- zinc(II) oxide, N-Cu pair (N_{O}–Cu_{Zn}), charge -1, spin 1/2, about C3v symmetry: r²SCAN on HSE06 geometries total spin population on the Cu atoms 0.60 electrons, total spin population on the N atoms 0.23 electrons, total spin population on the O atoms 0.13 electrons, total spin population on the Zn atoms 0.04 electrons